Simulation summary

With harmonic transition-state theory on r2SCAN+rVV10//rev-vdW-DF2, we obtain for hydrogen loss from adsorbed NH3 (NH3* → NH2* + H*) on the Ir(111) slab carrying 1.2 preadsorbed C5H4Me groups per nm² (A = 1.61 nm²) (remark: the same calculation in rev-vdW-DF2 missed its lab check on clean surfaces' barriers; any barrier to entering the layer is left out) a log10(reaction probability per collision from the gas) at 300 °C, site blocking by the layer ignored of -2.8. Calculations on the formation of COOH* and H* from HCOOH* on the Ru(0001) slab with EtCp preadsorbed at a surface density of 1.9 nm⁻² (A = 1.59 nm²) with harmonic transition-state theory on optB88-vdW//rev-vdW-DF2 (remark: the same calculation in rev-vdW-DF2 missed its lab check on clean surfaces' barriers; any barrier to entering the layer is left out) yield a log10(reaction probability per collision from the gas) at 300 °C, site blocking by the layer ignored of -0.3. Calculations on the reaction Rh(cod)(Cp)* → Rh(cyclo[CCHCHCHCH])(cod)* + H* on Rh(111) precovered with 5.1 H per nm² (1.57 nm² cell, cod: 1,5-cyclooctadiene) with harmonic transition-state theory on optB88-vdW//rev-vdW-DF2 (remark: the same calculation in rev-vdW-DF2 missed its lab check on clean surfaces' barriers; the barrier may be too high, as the path starts above the reactants' lowest state; any barrier to entering the layer is left out; may be too fast, as any rise to the separated fragments isn't counted) yield a log10(reaction probability per collision from the gas) at 300 °C, site blocking by the layer ignored of 0.0. Calculations on HF(ads) → F(ads) + H(ads) on Mo(110) with 10.7 F atoms per nm² preadsorbed (A = 1.12 nm²) with harmonic transition-state theory on RPBE//rev-vdW-DF2 (remark: the layer has a lower arrangement that the search missed; the layer rearranges into a higher form than its reference, and a lower one may exist; any barrier to entering the layer is left out) yield a log10(reaction probability per collision from the gas) at 300 °C, site blocking by the layer ignored of -5.2. With harmonic transition-state theory on rev-vdW-DF2, we obtain for the reaction Al(CH3CH(CH2)CH3)3* → Al(CH3CH(CH2)CH3)2* + CH3CH(CH2)CH3* on Al-terminated θ-CuAl2(001) precovered with 1.1 acac per nm² (1.83 nm² cell, acac: acetylacetonate) (remark: this method missed its lab check on clean surfaces' barriers; the barrier may be too high, as the path starts above the reactants' lowest state; the layer rearranges into a higher form than its reference, and a lower one may exist; may be too fast, as any rise to the separated fragments isn't counted) a log10(reaction probability per collision from the gas) at 300 °C, site blocking by the layer ignored of 0.0.